First-principles data

Task: estimate the PET-OMat-S (machine-learned potential) result for Si6Ge5C (space group C2).
Answer: ΔH$_{mix}$ relative to SiGe (Imm2) and SiC (Imm2) 49.50 meV per atom

Task: estimate the DFT (LDA) result for Al replacing Si in wurtzite SiGe (space group No. 186) (1 in 18).
Answer: a-axis length 3.881 Å, c lattice constant 6.442 Å, average distance from the impurity site to the 4 nearest atoms 2.429 Å and relative change in volume per atom 0.493 %

Q: What does PET-MAD-S 1.6 (machine-learned potential) give for β-Sn$_{3}$N$_{4}$?
A: The enthalpy of formation is 0.2 eV per atom.

Q: What does hybrid DFT (HSE06) give for orthorhombic PbCsBr$_{3}$?
A: The computed band-gap energy is 3.7 eV.

Task: estimate the DFT (PBEsol) result for TaAsO(010) (space group No. 14) (5.6 Å film).
Answer: specific surface energy 0.6 J/m²

Q: What does hybrid DFT (HSE06) give for GeSb$_{2}$STe$_{3}$ (space group No. 160) (remark: doubtful: the step to a band edge, which was taken from another method's bands, may not hold here)?
A: The computed band-gap energy is 0.2 eV.

As measured, the (110) surface of GaAs (F-43m) has an ionisation energy of 5.4 eV (single crystal, (110) face, cleaved surface, photoelectric yield spectra).
Task: estimate the WC+SOC result for zinc-blende GaAs(110) (space group No. 216) (12.2 Å film).
Answer: VBM depth below vacuum 4.9 eV

Task: estimate the DFT (PBE) result for the (11-20) surface of delafossite CuInO2 (space group R-3m) (10.1 Å film).
Answer: specific surface energy 0.8 J/m²

Q: What does hybrid DFT (HSE06) give for zircon-type VLaO$_{4}$(110) (5.3 Å film)?
A: The computed direct gap E$_{g}$,dir is 4.840 eV.

Task: estimate the DFT (LDA) result for a sheet of MgGeBr6 (space group R3) (1 layer) (remark: doubtful: it includes the strain energy of another functional's geometry).
Answer: enthalpy of formation -1.1 eV per atom

Task: estimate the DFT (PBE) result for Cl substituting for S (site 2 of 3) in Li2CdSnS4 (space group Pmn21) (1 in 16).
Answer: ΔE$_{sub}$ -0.1 eV

Q: What does DFT (LDA) give for the (0001) surface of La3Sc (space group P63/mmc) (14.2 Å film)?
A: The density of states N(E) averaged over approximately E$_{F}$ ± 0.2 eV is 1.963 states/eV per atom.

Q: What does DFT (PBEsol) give for Lu$_{2}$Se$_{3}$(010) (space group No. 71) (11.0 Å film)?
A: The specific surface energy is 0.4 J/m².

Task: estimate the r2SCAN+D3(BJ) result for TiBr$_{3}$Cl (space group No. 5).
Answer: mass per unit volume 3.797 g/cm³, mean NN distance 2.383 Å, a-axis length 12.23 Å, lattice parameter b 7.495 Å, c lattice constant 6.166 Å and ∠(a, c) of the conventional cell 90.35 °

Task: estimate the DFT (PBEsol) result for MnCu (space group R-3m) (remark: not the ground state).
Answer: magnetic moment 1.4 μB per atom

Task: estimate the DFT (PBEsol) result for Pd substituting for Ag in Li3Ag (space group P63/mmc) (16.7% Pd).
Answer: density of states N(E) averaged over approximately E$_{F}$ ± 0.4 eV 0.356 states/eV per atom

Task: estimate the PET-MAD-S 1.6 (machine-learned potential) result for rock-salt BaO(001) (16.8 Å film).
Answer: specific surface energy 0.4 J/m²

Experimentally, SiO2 (amorphous) has an electron affinity of 0.9 eV (298 K).
Q: What does DFT (PBE) give for SiO$_{2}$(110) (space group No. 82) (18.8 Å film)?
A: The electron affinity (EA) is 4.3 eV.

Task: estimate the PET-OMAD-S+D3(BJ) (machine-learned potential) result for a two-dimensional structure of AlB$_{3}$P$_{4}$ (remark: doubtful: the cell and its end members may not have kept one structure).
Answer: enthalpy of mixing from the two-dimensional end members BP and AlP of the same structure type 193.8 meV per atom

Q: What does DFT (PBEsol) give for Pd4Te3SeS4 (space group P1)?
A: The enthalpy of formation is -0.3 eV per atom.

Task: estimate the AM05 result for Ti$_{3}$HfSi$_{4}$ (space group No. 6).
Answer: density of states N(E) averaged over approximately E$_{F}$ ± 0.4 eV 0.375 states/eV per atom

Task: estimate the DFT (PBEsol) result for NiPdSi$_{2}$ (space group No. 25).
Answer: density of states N(E) averaged over approximately E$_{F}$ ± 0.4 eV 0.292 states/eV per atom

Q: What does DFT (PBEsol) give for Ni$_{4}$GeSi$_{3}$ (space group No. 6)?
A: The average nearest-neighbor distance around Ni (CN = 10) is 2.482 Å.

Q: What does DFT (PBE) give for Al$_{5}$GaAs$_{2}$P$_{4}$ (space group No. 8)?
A: The a-axis length is 13.35 Å, the lattice parameter b is 3.645 Å and the c lattice constant is 8.761 Å.

Task: estimate the DFT (PBEsol) result for delafossite CoPdO$_{2}$(11$\bar{2}$0) (5.6 Å film).
Answer: specific surface energy 1.8 J/m²

Task: estimate the DFT (r2SCAN) result for Cl replacing S (site 2 of 7) in W$_{4}$S$_{7}$Se (space group No. 156) (14.3% Cl).
Answer: computed ε(lowest unoccupied) − ε(highest occupied) 0.000 eV

Q: What does hybrid DFT (HSE06) give for InAlSbBi(11$\bar{2}$0) (space group No. 160) (4.6 Å film)?
A: The electron affinity (EA) is 3.5 eV.

Q: What does DFT (PBEsol) give for a two-dimensional structure of GaInSe$_{2}$?
A: The conduction-band effective mass is 0.17 m_0.

Q: What does hybrid DFT (HSE06) give for a neutral missing Se atom (site 1 of 3) in MoWSSe$_{3}$ (space group No. 156) (24-atom cell)?
A: The computed largest energy gap near the Fermi level is 0.757 eV and the computed ε(lowest unoccupied) − ε(highest occupied) is 0.757 eV.

Task: estimate the DFT (PBEsol) result for In$_{2}$Mg(010) (space group No. 12) (10.8 Å film).
Answer: mean NN distance 3.187 Å, film thickness t from the outermost nuclear positions 9.010 Å and minimum atomic pair distance r$_{min}$ 3.155 Å

Q: What does DFT (r2SCAN) give for the (010) surface of TaVP2 (space group Imm2) (6.6 Å film)?
A: The workfunction is 4.9 eV.

Q: What does DFT (PBE) give for a neutral missing As atom (next to 1 Al and 3 Ga) in AlGa$_{2}$As$_{3}$ (space group No. 156) (24-atom cell, from the pure elements)?
A: The formation energy is 3.0 eV.